At the HISS level, oxygen vacancy with incorporated nitrogen near the interface of amorphous HfO2 on amorphous SiO2, model 2 (0.3 Å from interface 1 on the amorphous HfO2 side) (remark: one site in one model; a lower structure may be missing; not checked against measurements) shows a passivation reaction energy (negative if exothermic) exchanging atoms with N2 molecules (Fermi level at mid-gap of amorphous HfO2) of 0.97 eV and a passivation reaction energy (negative if exothermic) from NH3, releasing 3/2 H2 (Fermi level at mid-gap of amorphous HfO2) of 2.19 eV.